DFT results

Mg2GeS4 (Pnma), at 300 K / r²SCAN / median MFP of heat-carrying phonons: 39 nm / thermal-conductivity-weighted median phonon group velocity: 3.1 km/s / thermal-conductivity-weighted median phonon lifetime: 11 ps
Y3BiO7 (P-1), electrons / HSE06 + spin-orbit coupling / Seebeck coefficient at 600 K and a carrier concentration of 1e+18 cm⁻³: -552 μV K⁻¹ / Seebeck coefficient at 600 K and a carrier concentration of 1e+19 cm⁻³: -355 μV K⁻¹ / Seebeck coefficient at 600 K and a carrier concentration of 1e+20 cm⁻³: -172 μV K⁻¹ / Seebeck coefficient at 600 K and a carrier concentration of 1e+21 cm⁻³: -48 μV K⁻¹
Y3Ni6Ga2 (Im-3m, #229) / r²SCAN / ħω_ph at 50% of cumulative ρ(77 K): 14 meV
Ba3NpF10 (Cmcm, #63) / r²SCAN (remark: has imaginary modes) / min. phonon freq. (imag. as negative): -50 1/cm / highest phonon frequency ω_max: 532 1/cm / ω_LO,max at Γ: 532 1/cm
Al2SbP (P-4m2, #115), hole transport / HSE06 + spin-orbit coupling / Seebeck coefficient at room temperature and a carrier concentration of 1e+18 cm⁻³: 351 μV K⁻¹ / Seebeck coefficient at room temperature and a carrier concentration of 1e+19 cm⁻³: 179 μV K⁻¹ / Seebeck coefficient at room temperature and a carrier concentration of 1e+20 cm⁻³: 96 μV K⁻¹ / Seebeck coefficient at room temperature and a carrier concentration of 1e+21 cm⁻³: 52 μV K⁻¹
MgSnAsP (I212121, #24) / r²SCAN + spin-orbit coupling / intrinsic S at T = 900 K (DOS scattering model): -759 μV K⁻¹
ScSeS (C2/m), at 600 K / r²SCAN / median group velocity of heat-carrying phonons along the direction of lowest thermal conductivity: 1.6 km/s / median τ of heat-carrying phonons along the direction of lowest κ: 12 ps
TaNb2Sn (P42/mmc, #131) / r²SCAN / plasma frequency: 3.6 eV / r.m.s. band velocity at the Fermi level: 0.28 ×10⁶ m/s / logarithmic moment ω_ln of the Eliashberg function: 12 meV / ħω̄_2: 15 meV / product λ⟨ω²⟩ of electron-phonon coupling strength and mean-square phonon energy: 330 meV² / λ-weighted median phonon energy: 13 meV